Calculated properties

Ca2AlTiSi2O9F [P-1] by r2SCAN => field gradient Vzz (F) 8.90 ×10²¹ V/m², field gradient's asymmetry (F) 0.57